First-principles data

Crystal; Functional; Remark; Result
Ta2B(101)/Zr(0001); r²SCAN+rVV10; -; "work of separation W_sep 4.44 J/m2; minimum interfacial distance 2.51 Å; Φ(film) − Φ(substrate) -0.75 eV"
P63/mmc Hf(10-11) on P63/mmc InGaO3(10-10); r²SCAN+rVV10 with HSE06 band edges; this method failed a lab check: a barrier's change between two metals on one substrate; "Schottky barrier Φn 0.03 eV; Schottky barrier Φp 3.27 eV"